B1 C1 Co1 Sc1 [P4/nmm] | r2SCAN | imaginary part of the dielectric constant due to interband transitions at 0.5 eV: 55 | imaginary part of the dielectric constant due to interband transitions at 0.75 eV: 27 | imaginary part of the dielectric constant due to interband transitions at 1 eV: 32 | imaginary part of the dielectric constant due to interband transitions at 1.25 eV: 23 | imaginary part of the dielectric constant due to interband transitions at 1.5 eV: 24 | imaginary part of the dielectric constant due to interband transitions at 2 eV: 18
Cu3 Ni2 Sc4 [P-3m1] | r2SCAN | imaginary part of the dielectric constant due to interband transitions at 3 eV: 10 | imaginary part of the dielectric constant due to interband transitions at 5 eV: 8.0
Ca2 Cu3 Mg1 [P63/mmc] | r2SCAN | imaginary part of the dielectric constant due to interband transitions at 0.5 eV: 115 | imaginary part of the dielectric constant due to interband transitions at 0.75 eV: 67 | imaginary part of the dielectric constant due to interband transitions at 1 eV: 34 | imaginary part of the dielectric constant due to interband transitions at 1.25 eV: 21 | imaginary part of the dielectric constant due to interband transitions at 1.5 eV: 13 | imaginary part of the dielectric constant due to interband transitions at 2 eV: 5.3
9R sodium [R-3m] | r2SCAN | imaginary part of the dielectric constant due to interband transitions at 3 eV: 0.09 | imaginary part of the dielectric constant due to interband transitions at 5 eV: 0.03
Ga1 Rh2 Zn1 [P4/mmm] | r2SCAN | imaginary part of the dielectric constant due to interband transitions at 0.5 eV: 13 | imaginary part of the dielectric constant due to interband transitions at 0.75 eV: 13 | imaginary part of the dielectric constant due to interband transitions at 1 eV: 14 | imaginary part of the dielectric constant due to interband transitions at 1.25 eV: 14 | imaginary part of the dielectric constant due to interband transitions at 1.5 eV: 15 | imaginary part of the dielectric constant due to interband transitions at 2 eV: 15
LaMgPdZn2 [Imm2] | r2SCAN | imaginary part of the dielectric constant due to interband transitions at 0.5 eV: 84 | imaginary part of the dielectric constant due to interband transitions at 0.75 eV: 49 | imaginary part of the dielectric constant due to interband transitions at 1 eV: 42 | imaginary part of the dielectric constant due to interband transitions at 1.25 eV: 31 | imaginary part of the dielectric constant due to interband transitions at 1.5 eV: 19 | imaginary part of the dielectric constant due to interband transitions at 2 eV: 15
Si2 Sr3 Zn2 [C2/m] | r2SCAN | imaginary part of the dielectric constant due to interband transitions at 0.5 eV: 30 | imaginary part of the dielectric constant due to interband transitions at 0.75 eV: 20 | imaginary part of the dielectric constant due to interband transitions at 1 eV: 15 | imaginary part of the dielectric constant due to interband transitions at 1.25 eV: 9.8 | imaginary part of the dielectric constant due to interband transitions at 1.5 eV: 12 | imaginary part of the dielectric constant due to interband transitions at 2 eV: 14
Al6 Cu2 Ni1 [Immm] | r2SCAN | imaginary part of the dielectric constant due to interband transitions at 0.5 eV: 44 | imaginary part of the dielectric constant due to interband transitions at 0.75 eV: 18 | imaginary part of the dielectric constant due to interband transitions at 1 eV: 7.4 | imaginary part of the dielectric constant due to interband transitions at 1.25 eV: 4.6 | imaginary part of the dielectric constant due to interband transitions at 1.5 eV: 3.0 | imaginary part of the dielectric constant due to interband transitions at 2 eV: 2.4
Pt5GeSb [P4/mmm] | r2SCAN | imaginary part of the dielectric constant due to interband transitions at 3 eV: 15 | imaginary part of the dielectric constant due to interband transitions at 5 eV: 7.4
Ca1 S6 Y4 [Cmcm] | r2SCAN | imaginary part of the dielectric constant due to interband transitions at 0.5 eV: 5.5 | imaginary part of the dielectric constant due to interband transitions at 0.75 eV: 4.0 | imaginary part of the dielectric constant due to interband transitions at 1 eV: 5.3 | imaginary part of the dielectric constant due to interband transitions at 1.25 eV: 5.4 | imaginary part of the dielectric constant due to interband transitions at 1.5 eV: 3.6 | imaginary part of the dielectric constant due to interband transitions at 2 eV: 3.4
EuNi2As2 [I4/mmm] | r2SCAN | imaginary part of the dielectric constant due to interband transitions at 3 eV: 7.0 | imaginary part of the dielectric constant due to interband transitions at 5 eV: 7.8
Al1 Mg1 Pt1 Ru1 [F-43m] | r2SCAN | imaginary part of the dielectric constant due to interband transitions at 3 eV: 8.4 | imaginary part of the dielectric constant due to interband transitions at 5 eV: 6.4
Au4 La3 Si4 [Immm] | r2SCAN | imaginary part of the dielectric constant due to interband transitions at 3 eV: 12 | imaginary part of the dielectric constant due to interband transitions at 5 eV: 9.3
Au2 Ca1 Sn1 [Fm-3m] | r2SCAN | imaginary part of the dielectric constant due to interband transitions at 3 eV: 4.5 | imaginary part of the dielectric constant due to interband transitions at 5 eV: 6.1
ScRh4ZnAl2 [P4/mmm] | r2SCAN | imaginary part of the dielectric constant due to interband transitions at 3 eV: 13 | imaginary part of the dielectric constant due to interband transitions at 5 eV: 9.6
Au4 Ca2 Pt3 [Fmmm] | r2SCAN | imaginary part of the dielectric constant due to interband transitions at 0.5 eV: 27 | imaginary part of the dielectric constant due to interband transitions at 0.75 eV: 52 | imaginary part of the dielectric constant due to interband transitions at 1 eV: 46 | imaginary part of the dielectric constant due to interband transitions at 1.25 eV: 32 | imaginary part of the dielectric constant due to interband transitions at 1.5 eV: 29 | imaginary part of the dielectric constant due to interband transitions at 2 eV: 19
Ba3 Ca2 Mg7 [R-3m] | r2SCAN | imaginary part of the dielectric constant due to interband transitions at 3 eV: 5.6 | imaginary part of the dielectric constant due to interband transitions at 5 eV: 1.8
Cd1 Ga1 Li3 [P21/m] | r2SCAN | imaginary part of the dielectric constant due to interband transitions at 3 eV: 12 | imaginary part of the dielectric constant due to interband transitions at 5 eV: 3.4
Li2 Si1 [R-3m] | r2SCAN | imaginary part of the dielectric constant due to interband transitions at 3 eV: 6.2 | imaginary part of the dielectric constant due to interband transitions at 5 eV: 9.9
ScAl2 [Cmmm] | r2SCAN | imaginary part of the dielectric constant due to interband transitions at 0.5 eV: 56 | imaginary part of the dielectric constant due to interband transitions at 0.75 eV: 44 | imaginary part of the dielectric constant due to interband transitions at 1 eV: 43 | imaginary part of the dielectric constant due to interband transitions at 1.25 eV: 31 | imaginary part of the dielectric constant due to interband transitions at 1.5 eV: 30 | imaginary part of the dielectric constant due to interband transitions at 2 eV: 22
AgZnAl14 [Amm2] | r2SCAN | imaginary part of the dielectric constant due to interband transitions at 0.5 eV: 215 | imaginary part of the dielectric constant due to interband transitions at 0.75 eV: 164 | imaginary part of the dielectric constant due to interband transitions at 1 eV: 111 | imaginary part of the dielectric constant due to interband transitions at 1.25 eV: 72 | imaginary part of the dielectric constant due to interband transitions at 1.5 eV: 56 | imaginary part of the dielectric constant due to interband transitions at 2 eV: 27
Ge3 La3 Pd2 [Cmcm] | r2SCAN | imaginary part of the dielectric constant due to interband transitions at 3 eV: 12 | imaginary part of the dielectric constant due to interband transitions at 5 eV: 8.9
Mo1 Pt2 Rh1 [Pmm2] | r2SCAN | imaginary part of the dielectric constant due to interband transitions at 0.5 eV: 78 | imaginary part of the dielectric constant due to interband transitions at 0.75 eV: 62 | imaginary part of the dielectric constant due to interband transitions at 1 eV: 58 | imaginary part of the dielectric constant due to interband transitions at 1.25 eV: 54 | imaginary part of the dielectric constant due to interband transitions at 1.5 eV: 51 | imaginary part of the dielectric constant due to interband transitions at 2 eV: 47
Ir1 La2 Pt3 Sb4 [P-4m2] | r2SCAN | imaginary part of the dielectric constant due to interband transitions at 3 eV: 11 | imaginary part of the dielectric constant due to interband transitions at 5 eV: 8.7
Mg3 Rh1 Ru2 Sn3 [P-62m] | r2SCAN | imaginary part of the dielectric constant due to interband transitions at 0.5 eV: 68 | imaginary part of the dielectric constant due to interband transitions at 0.75 eV: 62 | imaginary part of the dielectric constant due to interband transitions at 1 eV: 31 | imaginary part of the dielectric constant due to interband transitions at 1.25 eV: 17 | imaginary part of the dielectric constant due to interband transitions at 1.5 eV: 17 | imaginary part of the dielectric constant due to interband transitions at 2 eV: 14
Sn5Se4S [I4/mmm] | r2SCAN+rVV10 | imaginary part of the dielectric constant due to interband transitions at 0.5 eV: 21 | imaginary part of the dielectric constant due to interband transitions at 0.75 eV: 18 | imaginary part of the dielectric constant due to interband transitions at 1 eV: 20 | imaginary part of the dielectric constant due to interband transitions at 1.25 eV: 24 | imaginary part of the dielectric constant due to interband transitions at 1.5 eV: 28 | imaginary part of the dielectric constant due to interband transitions at 2 eV: 39
Cu2 In1 Sr2 [Immm] | r2SCAN | imaginary part of the dielectric constant due to interband transitions at 3 eV: 5.1 | imaginary part of the dielectric constant due to interband transitions at 5 eV: 5.0
Sr4Mg3Al [P4/mmm] | r2SCAN | imaginary part of the dielectric constant due to interband transitions at 0.5 eV: 66 | imaginary part of the dielectric constant due to interband transitions at 0.75 eV: 26 | imaginary part of the dielectric constant due to interband transitions at 1 eV: 14 | imaginary part of the dielectric constant due to interband transitions at 1.25 eV: 14 | imaginary part of the dielectric constant due to interband transitions at 1.5 eV: 11 | imaginary part of the dielectric constant due to interband transitions at 2 eV: 12
Ba2 Bi1 Ge3 Pt4 [P-4m2] | r2SCAN | imaginary part of the dielectric constant due to interband transitions at 0.5 eV: 52 | imaginary part of the dielectric constant due to interband transitions at 0.75 eV: 35 | imaginary part of the dielectric constant due to interband transitions at 1 eV: 37 | imaginary part of the dielectric constant due to interband transitions at 1.25 eV: 24 | imaginary part of the dielectric constant due to interband transitions at 1.5 eV: 22 | imaginary part of the dielectric constant due to interband transitions at 2 eV: 20
In1 Se4 Ta2 [Imm2] | r2SCAN+rVV10 | imaginary part of the dielectric constant due to interband transitions at 0.5 eV: 4.9 | imaginary part of the dielectric constant due to interband transitions at 0.75 eV: 6.8 | imaginary part of the dielectric constant due to interband transitions at 1 eV: 3.7 | imaginary part of the dielectric constant due to interband transitions at 1.25 eV: 3.9 | imaginary part of the dielectric constant due to interband transitions at 1.5 eV: 3.1 | imaginary part of the dielectric constant due to interband transitions at 2 eV: 6.0
Sr2Au4Zn2Ga [I4/mmm] | r2SCAN | imaginary part of the dielectric constant due to interband transitions at 3 eV: 9.0 | imaginary part of the dielectric constant due to interband transitions at 5 eV: 4.1
Ga1 La2 Zn3 [Fmmm] | r2SCAN | imaginary part of the dielectric constant due to interband transitions at 0.5 eV: 71 | imaginary part of the dielectric constant due to interband transitions at 0.75 eV: 35 | imaginary part of the dielectric constant due to interband transitions at 1 eV: 28 | imaginary part of the dielectric constant due to interband transitions at 1.25 eV: 25 | imaginary part of the dielectric constant due to interband transitions at 1.5 eV: 22 | imaginary part of the dielectric constant due to interband transitions at 2 eV: 16